Task: estimate the HSE06 on r2SCAN geometries result for an O atom (bonded to 3 In and 1 Zn at 2.07 to 2.25 Å) in amorphous InGaZnO4 of low density (5.24 g/cm³) (defect-free, quenched sample 3) (remark: such values missed their lab check; a learned potential made the glass).
Answer: C_Q(¹⁷O) -3.18 MHz

Task: estimate the PBE0-D3(BJ)//ωB97X-D3(BJ) result for gas-phase negative ion formation via e⁻ + MoI₃ → MoI₂ + I⁻ (remark: not checked against measurements).
Answer: thermochemical onset at 0 K -0.36 eV

Task: estimate the optB88-vdW//rev-vdW-DF2 result for CH₂F₂* on Rh(111) (remark: the same calculation in rev-vdW-DF2 missed its lab check).
Answer: adsorption energy E_ads (negative = bound) -0.29 eV and E_form (ref. HF(g), CH₄(g), H₂(g)) 1.36 eV

Q: What does HSE06 on r2SCAN geometries give for an O atom (bonded to 1 In and 2 Ga; 2.85 Å from the defect) at an O vacancy holding one H (charge +1; as H on metal; the missing O was bonded to 1 In and 2 Ga; nearest metals Ga at 2.1 Å, Ga at 2.5 Å, In at 3.1 Å, Ga at 3.2 Å and Ga at 3.6 Å) in amorphous ternary oxide containing indium and gallium in a mole ratio of 2 to 1 (remark: such values missed their lab check; a learned potential made the glass)?
A: The C_Q(¹⁷O) is 5.87 MHz.

Q: What does DLPNO-CCSD(T)/CBS//B3LYP-D4 plus ωB97M-V/SMD solvation with no outer waters and a literature proton hydration energy give for [Sn(OH)(H₂O)₅]³⁺(aq) ⇌ [Sn(OH)₂(H₂O)₄]²⁺(aq) + H⁺(aq) (remark: the same calculation in ωB97M-V/SMD missed its lab check; the method's mean absolute error on like measurements is 4.4 log units)?
A: The acid dissociation exponent at 25 °C is -13.7.

Q: What does DFT-HSE06 give for a Si antisite on the Hf site in hafnon (HfSiO₄) (charge +1, spin 1/2, about C1 symmetry, nucleus: O with 1 Si at 1.63 Å and 2 Hf at 2.13 to 2.24 Å, 2.65 Å from the atom with the most spin) (remark: a lower, rearranged state exists)?
A: The smallest-magnitude principal value of the ¹⁷O hyperfine tensor is 1.73 MHz, the ¹⁷O A-tensor eigenvalue of intermediate magnitude is 2.01 MHz, the ¹⁷O principal hyperfine coupling constant (largest in magnitude) is -18.6 MHz and the A_iso^core(¹⁷O) is 5.48 MHz.

Task: estimate the RPBE//rev-vdW-DF2 result for the reaction NH3* + I* → NH2* + HI* on Al-terminated γ-TiAl(110) (remark: a lower minimum lies just before the saddle; only an estimate, as no saddle converged).
Answer: activation barrier from reactants adsorbed at infinite separation 1.67 eV

Task: estimate the RPBE on rescaled r2SCAN geometries result for an unsupported 0.84-nm-thick nanosheet with (10-10) faces, made of MoP (P-6m2) (asymmetric slab of 6 atomic layers, ordered F adlayer (9.7 atoms/nm²) on the P-terminated top surface) (remark: not checked against measurements).
Answer: adsorption energy per F atom relative to ½ F₂ (negative = bound, no ZPE) -2.99 eV

Q: What does r2SCAN+rVV10 give for a single silver adatom on the silicon (100)-(2×1) surface with one chlorine atom bonded to every dimer atom (remark: may depend on the cell and k-mesh)?
A: The nearest-neighbor Si distance at the lowest-energy site is 2.84 Å, the adatom height at the lowest-energy site, relative to the outermost atom of the clean surface is -1.14 Å, the Bader charge q in the most favorable site is 0.47 e and the unsigned Hirshfeld spin moment of the adatom in its ground-state adsorption site is 0.00 μ_B.

Q: What does rev-vdW-DF2//r2SCAN+rVV10 give for the etch step (*O)3SiH + HCl(g) → (*O)3SiCl + H2(g) (HCl replacing H) on single-silanol-terminated (101) surface of α-cristobalite SiO₂ with a hydroxyl density of 4.9 nm⁻² (1.63 nm² surface cell) (remark: r2SCAN+rVV10 missed its lab check on barriers)?
A: The activation energy from the adsorbed state is 1.73 eV, the E(TS) − E(separated reactants) is 1.26 eV and the reverse activation energy relative to the adsorbed products is 2.20 eV.

Task: estimate the rev-vdW-DF2//r2SCAN+rVV10 result for the reaction O-H* + Ru(EtCp)(NC4H4) → O-Ru(NC4H4)* + EtCpH (Ru(EtCp)(NC4H4) = (ethylcyclopentadienyl)(pyrrolyl)ruthenium) on Mo native oxide, modeled as a-MoO₃ with 4.1 OH/nm² (1.46 nm² supercell) (remark: r2SCAN+rVV10 missed its lab check on barriers; one patch of a glass that a learned potential made).
Answer: activation barrier from the adsorbed state 1.48 eV and apparent barrier (transition state vs. separated reactants) 0.17 eV

Task: estimate the LC-ωPBE-D3(BJ)/SMD//B3LYP-D4 result for the reaction HF + SiF₂(NH₂)(N(SiH₃)₂) → SiF₃(NH₂) + SiH₃(NHSiH₃) in aqueous solution (1 molar in pure water, molecules treated as undissociated, explicit solvent omitted) (remark: checked against only a few measurements; the continuum hydrates HF too weakly).
Answer: ΔG_rxn at 25 °C -59.6 kJ mol⁻¹

Task: estimate the LAK + Landauer transport result for the fcc Cu(111) / Ca-terminated CrB-type CaSi(010) junction (listed from the bottom up, matched at 6:2 surface cells, strained by up to 1.9%, close-packed rows parallel) (remark: the same calculation in r2SCAN missed its lab check on sharp joins of pure metals; an idealized interface; sensitive to the cell, as the crystal has few channels; a lower structure may exist).
Answer: specific resistance 8.55 fΩ m², mean electron reflection probability for incidence from the lower Cu 92.5 %, mean R for electrons entering the interface from the upper CaSi 49.7 % and ballistic Landauer conductance per unit area 0.08314 ×10¹⁵ S/m²

Task: estimate the r2SCAN-D4/SMD//B3LYP-D4 result for GeCl(OH)₂–OGeH₃ + H₃O⁺(aq) (Ge–O acid hydrolysis, GeO₂ cluster model) (microsolvated by 3 extra waters, 1 mol/L etchant, associative route) (remark: this method missed its lab check).
Answer: ΔG_PC relative to isolated reactants (T = 25 °C) 29.2 kJ mol⁻¹

Task: estimate the r2SCAN ΔSCF on r2SCAN+rVV10 geometries result for a C atom (bonded to 3 H and Si; one of 3 alike) of intact adsorbed SiMe3(NMe2) on amorphous HfO₂ surface at a coverage of 6.7 OH per nm² (areal coverage of 0.84 per square nanometer) (remark: its lab check passed, but had no case like this; one small patch, and a learned potential made the glass).
Answer: C 1s XPS binding energy referred to the vacuum level of the surface before adsorption and calibrated to a single measured peak 289.06 eV

Task: estimate the r2SCAN+rVV10 result for t-HfO₂ (space group P42/nmc) co-doped with 6.25% La and 6.25% Gd on cation sites plus 3.12% compensating V_O per O site (zero pressure, one Hf₂₈La₂Gd₂O₆₂ SQS) (remark: the tetragonal cell is distorted, and is tetragonal only on average).
Answer: average Bader charge of La 2.15 e, average Bader charge of Hf 2.73 e, average Bader charge of Gd 2.21 e and average Bader charge of O -1.37 e

Q: What does vdW-DF2 give for trisilylamine adsorbed on bare NiAl(110) (coverage 1.08 per nm², reacted: split into Si3NH7 (on Al and Ni) and 2 × H (on Ni), 2 Si-H bonds opened) (remark: the same calculation in r2SCAN+rVV10 missed its lab check; other products may be lower)?
A: The reactive adsorption energy from the gas (negative if exothermic) is 0.07 eV.

Q: What does PBEsol + Landauer transport give for the Σ11 (110) twist grain boundary in bcc W (remark: the same calculation in r2SCAN missed its lab check)?
A: The specific resistance is 1.69 fΩ m², the average probability of electron reflection is 60.0 % and the ballistic Landauer conductance per unit area is 0.3546 ×10¹⁵ S/m².

Task: estimate the DD-PBE0 on HSE06 geometries result for a Si–H defect pair (Si_Al–Hᵢ) in corundum (Al₂O₃) (charge -1, spin 1/2, about C3 symmetry, nucleus: Al with 6 O at 1.84 to 1.98 Å, 3.2 Å from the atom with the most spin, mean of 3 alike).
Answer: local spin population from Voronoi analysis 0.003 electrons

Q: What does r2SCAN+rVV10 give for the band of the N-H stretch of NH bonded to two Si (6 modes per cell) on β-Si3N4(10-10) with 4.5 NH2 and 4.5 NH per nm² (1.3 nm² cell) (remark: such values missed their lab check in r2SCAN+rVV10)?
A: The intensity-weighted average harmonic wavenumber is 3523 cm-1, the anharmonic frequency (Morse estimate) is 3364 cm-1 and the harmonic wavenumber after deuteration (H → D) is 2574 cm-1.

Task: estimate the r2SCAN+rVV10 result for magnesium-doped wurtzite ZnO (8.33% of cation sites) (zero pressure, one Zn₄₄Mg₄O₄₈ SQS) (remark: this method missed its lab check).
Answer: ordinary component of the high-frequency dielectric tensor, E ⊥ c 4.16 and ε_∞ parallel to c 4.23

Task: estimate the B3LYP-D4/C-PCM with no outer waters result for [Ni(C₄H₃O₆)(H₂O)₃]− in water (octahedral, triplet, ligand bound by 1 alcohol O and 2 carboxyl O, protonated at alcohol O; ligand, in any protonation state: L-tartrate).
Answer: highest normal-mode frequency (harmonic) 3826 cm-1

Q: What does BEEF-vdW on rescaled rev-vdW-DF2 geometries give for substitutional N at the W site 1.2 Å below the Si-terminated (112) surface of tetragonal WSi₂ (off-site relaxation of N) (remark: the same calculation in rev-vdW-DF2 missed its lab check on pure metals)?
A: The ΔE_sub (N from NH₃(g) − 3/2 H₂(g), W to W(s)) is 2.49 eV and the segregation energy E_seg with respect to the same type of site at a depth of 5.1 Å (negative if this site is favoured) is -2.25 eV.

Task: estimate the ωB97M-V//ωB97X-D3(BJ) result for the gas-phase dissociation Hf(OEt)3 → Hf(OEt)2 + OEt (remark: not checked against measurements; a structure keeps a stray imaginary mode).
Answer: bond dissociation energy at 0 K 4.72 eV

Q: What does DFT-r2SCAN give for antipolar orthorhombic ZrO₂ (space group Pbca) in which aluminum and scandium substitute for 6.25% and 6.25% of the cations, respectively, and 3.12% of the oxygen sites are left empty to compensate (zero pressure, one Zr₂₈Al₂Sc₂O₆₂ SQS) (remark: not checked against measurements; a more distorted form of the stress-free polar phase is lower)?
A: The relative energy (polar Pca2_1 phase = 0) is -1.3 meV per formula unit.

Q: What does HSE06 on r2SCAN+rVV10 geometries give for a freestanding (101)-oriented Hf₀.₅Zr₀.₅O₂ thin film 8 cation layers thick, cut from the ferroelectric orthorhombic Pca2_1 phase (spontaneous polarization along c, Hf and Zr on alternating atomic planes, positive surface decorated with F⁻ and negative surface with H⁺, each at 1 per 37 Å²) (remark: not checked against measurements; sensitive to the arrangement of H; the k-mesh can miss a band edge)?
A: The ionisation potential at the positive polar surface is 7.62 eV, the ionisation energy I of the surface with negative bound charge is 6.68 eV, the electron affinity (EA) on the face with positive polarisation charge is 2.33 eV, the χ (P⁻ surface) is 1.38 eV and the calculated bandgap (counting any surface states) is 5.3 eV.

Task: estimate the HSE06-D3(BJ)//r2SCAN+rVV10 with a ωB97M-V cluster correction result for the etch step (*Ge)3Ge(OH) + HF(g) → (*Ge)2GeF(OH) + *GeH (HF breaking the Ge-Ge back bond) on Ge(111), with one H on each top Ge atom (1.25 nm² cell) (remark: not checked against measurements; a structure isn't fully relaxed).
Answer: reactant adsorption energy (negative if bound) -0.51 eV and reaction energy from separated reactants to product 0.34 eV

Task: estimate the DFT-PBEsol result for Ta at the coincidence interface of Ru(0001) with O-terminated α-quartz SiO2(0001) (one solute atom per 0.82 nm², matched at 13:4 surface cells, rotated by 13.9°, SiO2 strained by -0.9% and -0.9%) (remark: not checked against measurements; an idealized interface, with no sites tried inside the SiO2; a lower, rearranged form isn't counted).
Answer: E_seg at the most favorable segregation site, relative to a substitutional site in bulk Ru (negative if bound) -2.11 eV

Task: estimate the scalar-relativistic r2SCAN result for an isolated pair of neutral Cu and Pb atoms (lowest electronic state found, spin-unrestricted).
Answer: ⟨S^2⟩ at 1.4 Å separation 3.76, ⟨S^2⟩ at 1.5 Å separation 3.76, ⟨S^2⟩ at 1.6 Å separation 0.75, ⟨S^2⟩ at 1.8 Å separation 0.75, ⟨S^2⟩ at 2 Å separation 0.75 and ⟨S^2⟩ at 2.2 Å separation 0.76

Task: estimate the RPBE result for the fcc Ir(111) / about 5 Å of melt-quenched TaN / fcc Ir(111) junction (the lowest in energy of 3 small samples, listed from the bottom up, close-packed rows parallel, the two leads twinned) (remark: the same calculation in r2SCAN missed its lab check; a learned potential made the glass).
Answer: rigid W_sep at the weakest rigid cut 1.79 J m-2, work of separation after relaxation at the weakest rigid cleavage plane 0.52 J m-2, unrelaxed work of separation of the lower Ir/TaN interface 5.01 J m-2 and rigid W_sep of the interface between TaN and upper Ir 5.12 J m-2

Task: estimate the ωB97M-V//ωB97X-D3(BJ) result for gaseous MoCp (name: (cyclopentadienyl)molybdenum).
Answer: proportion of Mo 5s character in the extra electron's orbital in the optimised anion structure 74 %, proportion of Mo 4d character in the extra electron's orbital in the optimised anion structure 13 %, proportion of the added electron's orbital lying outside the occupied shells of the free atoms at the optimized anion geometry 9 % and r_rms (added-electron orbital, anion at its optimized geometry) 2.4 Å

Task: estimate the r2SCAN+rVV10 result for the short-circuited W(110)/Pca2_1-ZrO₂(001)/W(110) heterostructure (t = 6 cation planes, W (bcc) strained to film, abrupt, single-domain, P relative to Fm-3m fluorite) (remark: not checked against measurements; the film is so thin that its interfaces distort its middle).
Answer: through-thickness electric field in the film (positive along P, negative against it) 1.2 MV/cm